1. CuInTe2 (I-42d), Pb substituting for Cu, 1 in 8: BLYP (remark: doubtful: it includes the strain energy of another functional's geometry) energy of substitution 0.32 eV
2. Bi3Sr3BaLiO12 (R-3m): MACE-MPA-0+D3(BJ) (machine-learned potential) volume per atom 14.9 Å3/atom
3. Al5CoCr (P4/mmm), neutral chromium-on-cobalt antisite defect (Cr_{Co}), 28-atom cell: MVS density of states N(E) averaged over approximately E_F ± 0.4 eV 0.398 states/eV per atom, spin polarization near the Fermi level -4.36 %, total magnetic moment per cell 15.35 μ_B, maximum site-projected spin moment 3.391 μ_B
4. MnTaTi4 (C2/m): DFT-r2SCAN minimum interatomic distance 2.402 Å
5. ZnPt2Sc (I4/mmm), neutral scandium-on-platinum antisite defect (Sc_{Pt}), 32-atom cell, from the pure elements: MACE-MPA-0 (machine-learned potential) ΔE_f 1.31 eV
6. CoIrTi4 (P4/mmm): DFT-PBEsol bulk modulus B 177 GPa
7. RuV, slab cut parallel to the (110) plane, about 8 Å thick, with Fe for the outermost Ru: PBEsol+DMFT maximum PM-phase persistent d-shell moment 0.622 μ_B, max. instantaneous d moment 2.098 μ_B, quasiparticle mass enhancement 1/Z 1.530
8. CoZr2Si (Pmc2_1): DFT-PBEsol density of states N(E) averaged over approximately E_F ± 0.2 eV 1.017 states/eV per atom, isotropic shear modulus μ (Hill approximation) 57.10 GPa, Hill Young's modulus E_H 152.2 GPa, Poisson's ratio (Voigt–Reuss–Hill average) 0.332, polycrystalline longitudinal sound velocity 5.841 km s⁻¹, transverse elastic wave velocity in the polycrystal 2.927 km s⁻¹
9. BiMgO3 (R3), beryllium-on-magnesium substitution (Be_{Mg}) (site 1 of 2), 1 in 8: HISS theoretical largest spacing between adjacent energy levels near the Fermi level 2.416 eV, theoretical energy gap between occupied and unoccupied states 2.416 eV
10. hcp Ca, (0001) surface plane, 16.0 Å film: DFT-PBEsol density of states N(E) averaged over approximately E_F ± 0.2 eV 1.382 states/eV per atom
11. CoPt3 (Pm-3m), Ta substituting for Pt, 1 in 24: DFT-r2SCAN lattice constant a 3.876 Å, mean distance between the dopant and its 12 nearest neighbours 2.727 Å, relative change in volume per atom 0.438 %
12. NaK3O2 (P-3m1): DFT-r2SCAN (remark: doubtful: it relaxed to a cell whose proportions differ from the given one's by over 8%) Na2O–K2O mixing energy (P-3m1 endmembers as reference) 6.894 meV per atom
13. NiO2 (P6_3mc), two-dimensional structure, 3 layers: HSEsol theoretical smallest valence-to-conduction band gap at the same k-point 2.861 eV
14. Y3Au2Zn3 (Cmcm), (010) surface, 10.3 Å film: DFT-PBEsol work function φ 3.24 eV
15. Mg2AgGaS4 (I-42m), P substituting for S, 1 in 16: HLE17 total magnetic moment per cell 0.993 μ_B, maximum site-projected spin moment 0.353 μ_B
16. SnAgFrCl5F (P1): HISS (remark: doubtful) direction-averaged hole mass m_h (harmonic mean) 5.760 m0
17. Ta2CuO6 (Imm2): HSEsol magnetization M 0.11 μ_B/atom
18. TiCl2 (R3m), two-dimensional structure, 2 layers: HSE06+D3(BJ) theoretical smallest valence-to-conduction band gap at the same k-point 1.522 eV, direction-averaged hole mass m_h (harmonic mean) 0.455 m0
19. MoNb2Ta5C8 (C2/m), tungsten-on-niobium substitution (W_{Nb}), 1 in 4: DFT-HSE06 (remark: doubtful: it includes the strain energy of another functional's geometry) energy of substitution 1.92 eV
20. Al (P4_132), (001) surface plane, 10.4 Å film: DFT-r2SCAN density of states N(E) averaged over approximately E_F ± 0.2 eV 0.399 states/eV per atom
21. YPt2Sn (P63/mmc), (10-10) surface, 3.9 Å film: r2SCAN+rVV10+SOC density of states N(E) averaged over approximately E_F ± 0.2 eV 0.652 states/eV per atom
22. GaYLa2N (P4/mmm), neutral nitrogen vacancy (V_{N}), 30-atom cell: DFT-r2SCAN density of states N(E) averaged over approximately E_F ± 0.4 eV 0.612 states/eV per atom
23. CeU3B3C5 (Pmm2): DFT-r2SCAN average distance from Ce to its 11 nearest neighbors 2.642 Å
24. W2TiVO8 (P2/m), neutral O vacancy (next to 2 V and 1 W), 24-atom cell, from the pure elements: DFT-PBEsol (remark: not the ground state; doubtful) ΔE_f 5.81 eV